Simulation summary

When Nb2WMo [Cmm2, #35] (-0.8% axial strain in the [100] direction) is calculated with GGA-PBE, the density of states within about 0.2 eV of the Fermi energy is 0.661 states/eV per atom, the mean Fermi velocity ⟨vF⟩ is 6.108 10⁵ m/s, the strain energy per atom is 1.177 meV/atom and the σ (uniaxial, tension positive) is -2.260 GPa.
When Y2SiWO8 [I-4] (+1% uniaxial strain along [001]) is calculated with GGA-PBEsol, the a is 5.017 angstrom, the lattice parameter c is 10.99 angstrom, the D_calc is 6.212 g/cc, the mean nearest-neighbour (NN) spacing is 1.831 angstrom, the shortest Y nearest-neighbour distance is 2.266 angstrom and the longest Y bond length in the first coordination shell is 2.433 angstrom.